| Formula | Space group | Method | Frequency of the lowest Γ-point optical mode (negative values denote imaginary frequencies) [cm-1] | Mean high-frequency relative permittivity | Static refractive index n(0) averaged over directions | Signed birefringence (nε − nω) |
|---|---|---|---|---|---|---|
| K2FCl | R-3m | DFT-PBEsol | 103.3 | 2.267 | 1.506 | -0.003 |